Formula & Functional & Remark & Reaction energy at infinite separation of the adsorbed species [eV] \\
\hline
cyclo[C(CH₂CH₃)CH₂CH₂CHCHCH]* → cyclo[C(CH₂CH₃)CH₂CHCHCHCH]* + H* on Ru(10-11) & RPBE//rev-vdW-DF2 & not checked against measurements & -0.38 \\
breakdown of CCCCC already adsorbed on molybdenum (321) into CCCC* and adsorbed C & RPBE//rev-vdW-DF2 & not checked against measurements & 0.03 \\